Calculated properties

r2SCAN+D3(BJ) predicts that HfSnTaTe6 in P3m1 (+1.5% uniaxial strain parallel to [1-100]) has a volume of 30 Å³ per atom.